Simulation summary

1. (2×1) phase of Cl-covered Si(001), band of the Ge-Cl stretch of Cl bonded to Ge (one mode per cell) at the reacting site before the step H(g) + Cl* → HCl(g) (at a surface Ge atom next to Ge), cell area 2.4 nm²: r2SCAN+rVV10 mean length of the stretching bonds 2.162 Å, Cartesian force constant between the bond's two atoms (along the bond) 12.9 eV/Å²
2. a-SiO2 surface at a coverage of 4.1 OH/nm², band of the O-H stretch of hydrogen-bonded OH bonded to Si (the higher in wavenumber of 2 such; one mode per cell) at the reacting site before the step O-H* + O-SiH3* → (O)2SiH2* + H2 (earlier: SiH3(NiPr2) binds at O-H and loses NiPr2 as HNiPr2), cell area 1.5 nm²: r2SCAN+rVV10 (remark: one small patch, and a learned potential made the glass) mean length of the stretching bonds 0.968 Å, Cartesian force constant between the bond's two atoms (along the bond) 46.3 eV/Å², hydrogen-bond length from H to O 2.00 Å